Calculated properties

Calculations on a near-interface Si dangling bond backed by three N, Si<sub>3</sub>N<sub>4</sub> on GaN(1-100) (5.0 Å into the amorphous Si3N4 from interface 2) with HSE06 (remark: one site in one model) yield a net spin magnetic moment in charge state +1 of 0.00 μ_B, a nearest-neighbor distance of the Si atom, to N, charge state +1 of 1.701 Å and an IAO partial charge on Si (charge state +1) of 1.48 e.
With binary-encounter-Bethe (BEB) theory on G0W0 levels//ωB97X-D3(BJ), we obtain for gaseous CF2Br (name: bromodifluoromethyl radical) (remark: not checked against measurements) an electron kinetic energy at the ionisation cross-section peak (E<sub>peak</sub>) of 87 eV.
With HSE06 on r²SCAN geometries, we obtain for an O atom (of a hydroxyl; neighbours In at 2.15 Å (which has 5 O), In at 2.38 Å (4 O); H at 0.968 Å; 0.97 Å from the defect) at interstitial H (charge -1; as a hydroxyl; nearest metals In at 2.8 Å, In at 2.8 Å, In at 3.0 Å, In at 3.0 Å and In at 3.2 Å) in amorphous In-Ga-O with In:Ga = 2:1 (remark: such values missed their lab check; a learned potential made the glass; metals trap two of the electrons, and in HSE06 such forms are almost never as stable as charge +1; includes a lasting rearrangement of the glass) a nuclear quadrupole coupling constant C_Q of ¹⁷O of -6.55 MHz and an electric-field-gradient (EFG) asymmetry η of 0.51.
Calculations on the gas-phase dissociative ionization e⁻ + ScEt3 → ScEt2 + C2H5⁺ + 2 e⁻ with CCSD(T)//ωB97X-D3(BJ) (remark: not checked against measurements) yield a thermodynamic threshold energy at 0 K of 11.16 eV.
Calculations on substitutional potassium on the tin site neighboring hydrogen in an interstitial position in romarchite (tin monoxide) (charge 0, C1 but nearly Cs symmetry, local vibrational mode: the highest of 3, mainly a stretch of O-H) with RPBE at r²SCAN's lattice (remark: the structure may be metastable in r2SCAN) yield a ν<sub>harm</sub> of 3331 cm^-1.
With PBE0-D3(BJ) on r²SCAN+rVV10 geometries, we obtain for one Ne atom in glassy Sc<sub>2</sub>O<sub>3</sub> (at one cell's bottleneck, centred 2.14 Å from the nearest atom of the undisturbed glass, closest contact Ne to Sc 2.31 Å) (remark: not checked against measurements; a learned potential made the glass; bonds of the glass change; the gas only turns or shifts at the saddle) an activation energy for permeation, from the gas phase to the top of the easiest path through the glass of 2.70 eV and an activation energy for diffusion, from the most stable site to the top of the easiest path through the glass of 1.40 eV.
Calculations on substitutional carbon on the silicon site neighboring substitutional carbon on the silicon site in beta-silicon nitride (space group P6<sub>3</sub>/m, no. 176) (net spin 1 μB at charge +1 and 0 μB at charge 0, in a metastable form at charge 0) with HISS (remark: the pair isn't bound at some charges; such values missed their lab check) yield a vertical emission energy for radiative electron capture at charge state +1 of 3.51 eV, an optical ionization energy (vertical) for electron detrapping from charge 0 of 5.66 eV, an E<sub>em</sub>^vert (h⁺ capture, initial q = 0) of 0.97 eV and a vertical photoionization energy for hole emission from charge state +1 of 3.11 eV.
Calculations on the reaction Ir(C2H4)2(Cp)* + O* → Ir(cyclo[CCHCHCHCH])(C2H4)2* + OH* on Ir(111) precovered with 5.0 O per nm² (1.61 nm² cell) with optB88-vdW//rev-vdW-DF2 (remark: the same calculation in rev-vdW-DF2 missed its lab check on clean surfaces' barriers; a lower path, on which other bonds change too, may exist; the clean surface was searched harder than the layer; the clean surface's cell may differ in width) yield a change in transition-state energy from the clean surface, with both energies relative to the gas of 0.21 eV.